Simulation summary

- initially bare cubic TaN(100) with 1.3 N per nm² removed and 3 Cl put in place of each, 0.77 nm² cell: r²SCAN+rVV10 (remark: r2SCAN+rVV10's magnetism here may be an artefact; the starting surface has a lower form) work function 4.99 eV, change in surface work function compared with the surface before modification 1.87 eV
- the gas-phase dissociation VO2(OH) → VO(OH) + O: ωB97M-V//ωB97X-D3(BJ) (remark: not checked against measurements; unsure, as CCSD(T) disagrees) bond cleavage energy at 0 K 5.25 eV
- (0001) face of alpha-quartz SiO<sub>2</sub> bearing 9.7 geminal silanols per square nanometer, etch step (*O)SiCl3 + HCl(g) + H2O(g) → *OH + H2O(g) + SiCl4(g) (HCl breaking the last Si-O back bond, with H2O as the proton's relay; once the site has reacted with 1 HCl), 1.44 nm² cell: HSE06-D3(BJ)//r²SCAN+rVV10 (remark: not checked against measurements) ΣE(isolated products) − ΣE(isolated reactants) 0.07 eV, energy change on forming the adsorbed products from the separated reactants -0.60 eV, ΔE<sub>des</sub> for removal of both gas-phase products 0.67 eV
- Y-doped antipolar o-HfO<sub>2</sub> (Pbca), Y on 6.25% of cation sites, 1.56% compensating and 1.56% uncompensated V_O as fractions of O sites, stress-free, one quasi-random Hf30Y2O62 cell: r²SCAN+rVV10 volume per cation 33.24 Å³
- amorphous Si<sub>3</sub>N<sub>4</sub> surface with 4.3 NH<sub>2</sub> nm⁻² and 4.3 NH nm⁻², tricarbonyl(1,3-cyclohexadiene)ruthenium adsorbed on a full inhibitor layer of acetylacetone (enol) (bound by Hacac + NH2* → C5H7O2* + NH3; 3.4 per nm²), less one molecule per cell,, 1.16 nm² cell, gas at 10 Pa: transition-state theory on rev-vdW-DF2//r²SCAN+rVV10 (remark: not checked against measurements; one patch of a glass that a learned potential made; the slab has a lower form; with estimated vibrations) log10 of the equilibrium fractional coverage by the intact molecule at 250 °C, ignoring reactions -8.5
- AlCo [Pm-3m, no. 221], Co lattice sites left vacant at random, 2.8 per 100 lattice sites, or 6% of the Co sites: r²SCAN on PBEsol geometries density of states at the Fermi level 0.27 states/(eV atom)
- clean Mo(110) vs. a-Si<sub>3</sub>N<sub>4</sub>, σ(NH<sub>2</sub>) = 4.3 nm⁻², σ(NH) = 4.3 nm⁻², initial uptake of bis(acetylacetonato)dioxomolybdenum after the inhibitor acetylacetone (enol) (100 Pa; a layer with a one-molecule gap in each cell wherever it stays), precursor at 10 Pa: transition-state theory on r²SCAN+rVV10 (no better than guessing on published processes) (remark: this method missed its lab check on sticking probabilities; first steps on ideal surfaces, not a film's selectivity; one patch of a glass that a learned potential made; the slab has a lower form; this approach missed its lab check on selectivity; uptake on Mo(110) may be too high; uptake on Si3N4 may be too low) log10[uptake rate on Mo(110) / uptake rate on Si<sub>3</sub>N<sub>4</sub>] at 150 °C 1.2, log10[uptake rate on Mo(110) / uptake rate on Si<sub>3</sub>N<sub>4</sub>] at 250 °C 2.2, log10[uptake rate on Mo(110) / uptake rate on Si<sub>3</sub>N<sub>4</sub>] at 350 °C 3.0
- amorphous Ga-Zn-O with Ga:Zn = 1:5, Zn atom (neighbours O at 1.88, 1.99 and 2.03 Å; H at 1.63 Å; nearest metal Zn at 2.65 Å; 1.63 Å from the defect) at an O vacancy holding one H (charge +1; as H on metal; the missing O was bonded to 4 Zn; nearest metals Zn at 1.7 Å, Zn at 2.1 Å, Zn at 2.7 Å, Zn at 2.7 Å and Ga at 3.2 Å): DFT (r2SCAN) (remark: such values missed their lab check; a learned potential made the glass) C_Q (e²qQ/h) of ⁶⁷Zn -17.1 MHz, electric-field-gradient (EFG) asymmetry η 0.08
- amorphous In-Ga-Zn-O (In:Ga:Zn = 5:1:3), metal atom (of those within 4 Å) whose 1s level changes most at interstitial H (charge +1): LAK ΔSCF on r²SCAN geometries (remark: not checked against measurements; a learned potential made the glass; some sites aren't minima in HSE06; some sites include a lasting rearrangement of the glass) site-to-site variation (1σ) in the Zn 2p core-level shift across the 6 sites where the atom in question is Zn 0.18 eV
- a-In<sub>2</sub>O<sub>3</sub>, O atom (bonded to 4 In at 2.08 to 2.27 Å), defect-free, quenched sample 4: HSE06 on r²SCAN geometries (remark: such values missed their lab check; a learned potential made the glass) ¹⁷O quadrupole coupling constant (C_Q) -3.07 MHz
- gas-phase reaction MoCp2 + HOSiH2OSiH2OH → MoH(OSiH2OSiH2OH)Cp2, second reactant: a molecular model of a pair of neighbouring silanols; surface modeled: silica: r²SCAN-D4//ωB97X-D3(BJ) (remark: not checked against measurements) ΔH of reaction at 298 K -145.6 kJ mol⁻¹
- non-crystalline SiOCN with 11 atom % H (represented by Si<sub>40</sub>O<sub>40</sub>N<sub>18</sub>C<sub>10</sub>H<sub>14</sub>), reaction Si-O + NH3 → Si-NH2 + H-O of one molecule with one Si-O bond, at one 1.68 Å bond picked for a low transition state, with the attacked Si bonded to 2 O, 1 N and 1 C, and the leaving O to 2 Si at an angle of 153° to the bond: rev-vdW-DF2 on r²SCAN+rVV10 geometries (remark: the same calculation in r2SCAN+rVV10 missed its lab check on reaction energies; the glass is a bond-switching model) reaction energy relative to the gas-phase molecule and the pristine glass (negative = exothermic) -0.02 eV
- N_2O≡Si dangling bond near the Si(001)/Si<sub>4</sub>O<sub>5</sub>N<sub>2</sub> interface, 1.9 Å into the amorphous Si4O5N2 from interface 1, total charge 0, reaction: Si-H + NH3 → Si-NH2 + H2: hybrid DFT (HSE06) (remark: one path at one site in one model; an end point may not be fully relaxed; the path dips below its start; not checked against measurements) reaction energy ΔE<sub>r</sub> (E<sub>FS</sub> − E<sub>IS</sub>) -0.14 eV
- gaseous CCl3O, name: trichloromethoxy radical: ωB97M-V without VV10//ωB97X-D3(BJ) (remark: not checked against measurements) mean static electronic polarizability ⟨α⟩ 9.38 Å³
- Ag_S in free-standing monolayer 2H-WS<sub>2</sub>: hybrid DFT (HSE06) (remark: not checked against measurements) formation energy when neutral (from fcc Ag and α-S) 3.69 eV
- elementary step SiH<sub>2</sub>OC(CH<sub>3</sub>)(CHC(CH<sub>3</sub>)(O))* → acac* + SiH<sub>2</sub>* over the Ni/Si-terminated NiSi(111) slab, acac: acetylacetonate: rev-vdW-DF2 (remark: not checked against measurements) surface reaction energy ΔE, each adsorbate in its own cell -0.07 eV
- layered hexagonal (held flat) Al0.67Sc0.33N with Gd on 12.5% of the cation sites, stress-free, one quasi-random Al26Sc16Gd6N48 cell: r²SCAN+rVV10 effective coordination of N atoms 4.2, mean bond length of nitrogen atoms 2.050 angstrom
- AsCl<sub>2</sub> + Cl⁻ channel of DEA to gaseous AsCl<sub>3</sub>: ωB97M-V//ωB97X-D3(BJ) (remark: not checked against measurements) reaction threshold energy from thermochemistry at 0 K -0.44 eV
- O vacancy near the interface of monoclinic HfO<sub>2</sub>(001) on amorphous SiO<sub>2</sub>, 0.8 Å into the monoclinic HfO2 from interface 2, at a site bonded to 2 Hf: hybrid DFT (HSE06) (remark: one site in one model) net spin moment of the cell at charge +2 0.00 μ_B, shortest Hf–Hf internuclear distance across the vacancy with defect charge q = +2 4.14 angstrom
- bare W(110) surface, O atom (in Cl3MoO; bonded to Mo, and to W of the surface) of the adsorbed product of the step MoOCl4 → MoOCl3* + Cl*, coverage 0.88 per nm²: r²SCAN ΔSCF on r²SCAN+rVV10 geometries (remark: not checked against measurements; not fully relaxed in its magnetic state; the product may have lower forms) O 1s XPS chemical shift referenced to O bonded to Mo in the free MoOCl<sub>4</sub> molecule after addition of the adsorbate-free surface's work function -4.30 eV, initial-state contribution to the O 1s core-level shift relative to O bonded to Mo in gas-phase MoOCl<sub>4</sub>, with the work function of the adsorbate-free surface added -1.82 eV, electronic relaxation part of the work-function-corrected oxygen 1s XPS shift vs. O attached to Mo in MoOCl<sub>4</sub> vapour (Φ of the adsorbate-free surface added) -2.48 eV
- dissociative electron attachment to gas-phase YCl yielding Cl⁻ and Y: r²SCAN-D4//ωB97X-D3(BJ) (remark: not checked against measurements; an atom's spin-orbit lowering may be too small) reaction threshold energy from thermochemistry at 0 K 1.41 eV
- single gas-phase pair of neutral Br and Y atoms, lowest electronic state found, head-on collision, by centre-of-mass energy: scalar-relativistic ωB97M-V (remark: not checked against measurements) distance of closest approach at 1000 eV 0.626 angstrom, distance of closest approach at 3000 eV 0.4457 angstrom
- hydroxylated (-111) face of monoclinic-phase HfO<sub>2</sub> with singly coordinated OH at 2.3 nm⁻² and bridging OH at 2.3 nm⁻², band of the Hf-Cl stretch of Cl bonded to Hf (one mode per cell) at the reacting site after the step (O)2HfCl2* + H2O → (O)2HfCl(OH)* + HCl (earlier: HfCl4 binds at O-H and loses Cl as HCl, then the grafted group loses Cl as HCl to another O-H), 1.3 nm² cell: DFT (PBEsol) (remark: such values missed their lab check in r2SCAN+rVV10; the product may have lower forms; less sure, as it couples to atoms that were held) harm. freq. 363 1/cm
- amorphous In-Ga-Zn-O (In:Ga:Zn = 1:1:2), nearest metal to an H on metal at an O vacancy holding one H (charge -1; with two electrons trapped on metals): LAK ΔSCF on r²SCAN geometries (remark: not checked against measurements; a learned potential made the glass; most sites may ionize in a larger cell; some sites include a lasting rearrangement of the glass; most sites are probably less stable than at charge +1) site-to-site variation (1σ) in the Ga 2p core-level shift across the 5 sites where the atom in question is Ga 0.25 eV